We ran HSE06 on the (100) surface plane of ordered InP₀.₂As₀.₈ (No. 139) (7.9 Å film) (remark: doubtful: it includes the strain energy of another functional's geometry) and found that its specific surface energy is 0.50 J/m2.
When Ti4AlC2S (P-6m2) is calculated with GAM (remark: doubtful: it includes the strain energy of another functional's geometry), the formation energy from the elements is -0.53 eV atom⁻¹.
We ran TPSS on SrNbNO₂ (No. 108) (remark: doubtful: the pseudopotential, basis or grid may have caused an error) and found that its formation energy from the elements is -2.22 eV atom⁻¹.
We ran SevenNet-0 (machine-learned potential) on La₂Al₂Pb₃Ge (No. 156) and found that its bulk modulus B_0 is 43 GPa.
We ran rVV10 on PtSTe (No. 8) and found that its computed band gap is 0.00 eV.
When Li₃CeSb₂ (No. 164) is calculated with HISS, the maximum atom-resolved spin moment is 1.001 μB.
When Zn substituting for Ga (4-fold site) in Y2PdGa2 (C2/m) (12.5% Zn) is calculated with SOGGA11, the density of electronic states g(E) within roughly 0.4 eV on either side of the Fermi level is 0.689 states/eV per atom.
When Cs3GaF6 (R-3) is calculated with r2SCAN+SOC, the computed direct band gap is 6.930 eV.
We ran r²SCAN on CaCu₂In (No. 51) and found that its density of electronic states g(E) within roughly 0.2 eV on either side of the Fermi level is 0.395 states/eV per atom.
We ran PBEsol on CrMnRh6 (P4/mmm) and found that its unit-cell edge length a is 5.291 Å and its c-axis length is 3.738 Å.
When Zr3GeO (Cmcm) is calculated with r²SCAN, the mean atomic volume is 16.8 Å3/atom.
When ordered Hf₀.₆Ti₀.₄SSe (No. 8) is calculated with r2SCAN+rVV10, the mean separation ⟨d⟩ between hafnium and its 6 closest neighbors is 2.607 Å.
When a cadmium substitutional on aluminum in MgZrRhAl (No. 216) (1 in 8) is calculated with r2SCAN+SOC, the ΔE_sub is 1.35 eV.
When the (101̄1) surface plane of Cr₈Ru₅ (No. 166) (7.9 Å film) is calculated with r²SCAN, the density of electronic states g(E) within roughly 0.2 eV on either side of the Fermi level is 1.096 states/eV per atom.
When Si substituting for B in GaBP2 (P-4m2) (25% Si) is calculated with PBEsol, the computed width of the largest electronic gap close to E_F is 0.605 eV and the computed energy separation between the highest filled and lowest empty states is 0.000 eV.
We ran HSE06 on an indium substitutional on germanium (5-fold site) in Y₂TaPt₄Ge₃ (No. 21) (1 in 9) and found that its density of electronic states g(E) within roughly 0.4 eV on either side of the Fermi level is 0.432 states/eV per atom.
We ran HSE06 on a neutral vacant indium site (site 2 of 5) in In₅GaP₅Sb (No. 25) (24-atom cell) and found that its computed energy separation between the highest filled and lowest empty states is 0.000 eV.
When La₂Co₂Ge₂N (No. 12) is calculated with HSE06 (remark: doubtful: it includes the strain energy of another functional's geometry), the formation energy from the elements is -0.53 eV atom⁻¹.
When a neutral aluminum interstitial in Ag₃Al₅ (No. 10) (32-atom cell) is calculated with HSE06, the density of electronic states g(E) within roughly 0.4 eV on either side of the Fermi level is 0.248 states/eV per atom.
When a lead substitutional on germanium (site 3 of 3) in calcium metagermanate wollastonite (1 in 6) is calculated with AM05 (remark: doubtful: it includes the strain energy of another functional's geometry), the ΔE_sub is 3.42 eV.
When the (112̄0) surface plane of ScInAl (No. 187) (13.9 Å film) is calculated with N12-SX (remark: doubtful: it includes the strain energy of another functional's geometry), the specific surface energy is 1.08 J/m2.
We ran r²SCAN on an indium substitutional on cadmium in ordered Cd₀.₂₅Hg₀.₇₅S (No. 121) (1 in 4) and found that its unit-cell edge length a is 5.946 Å, its c-axis length is 11.88 Å, its average distance from the impurity site to the 4 nearest atoms is 2.509 Å and its atomic volume change ΔΩ/Ω_0 is 0.997 %.
When the (112̄0) surface plane of SrPd₂Al (No. 166) (8.7 Å film) is calculated with HSE06, the E_vac − E_F is 3.47 eV.
When a neutral vacant sulfur site (site 2 of 5) in ordered Hf₀.₈Ti₀.₂S₂ (No. 164) (45-atom cell, from the pure elements) is calculated with HSE06+D3(BJ) (remark: doubtful: it includes the strain energy of another functional's geometry), the formation energy is 2.15 eV.
When the (112̄0) surface plane of LaYCu₂O₄ (No. 164) (3.7 Å film) is calculated with HISS+SOC, the CBM depth below vacuum is 1.44 eV.
We ran PBEsol on Li₂BeGeSe₄ (No. 82) and found that its bulk modulus B_0 is 42 GPa.
When strontium mononitride (No. 12) is calculated with BEEF-vdW, the density of electronic states g(E) within roughly 0.2 eV on either side of the Fermi level is 0.519 states/eV per atom.
We ran r²SCAN on the (110) surface of CoPt2 (I4/mmm) (7.6 Å film) and found that its net magnetic moment μ is 0.93 Bohr magnetons per atom.
When FeRu₅Sn₆ (No. 12) is calculated with PET-OMat-S (machine-learned potential), the G_VRH is 63.30 GPa, the Hill-averaged Young's modulus is 163.6 GPa, the ω_max(Γ) of the simulation cell is 247.9 cm-1, the mixing energy relative to FeSn and RuSn in the P6/mmm structure is -35.05 meV atom⁻¹, the Poisson's ratio ν_H in the Hill approximation is 0.292 and the polycrystalline P-wave velocity is 4.926 km/s.
We ran r²SCAN on a neutral vacant barium site in double perovskite Ba₂ZnReO₆ (40-atom cell) and found that its computed width of the largest electronic gap close to E_F is 2.144 eV and its computed energy separation between the highest filled and lowest empty states is 0.000 eV.
When the (110) surface of Hf2Pt2GaBi (I-42d) (8.9 Å film) is calculated with PBEsol, the specific surface energy is 1.73 J/m2.
When a neutral vacant molybdenum site (site 1 of 3) in WMo₅N₆ (No. 155) (48-atom cell, from the pure elements) is calculated with HSE06 (remark: doubtful: it includes the strain energy of another functional's geometry), the formation energy is -1.51 eV.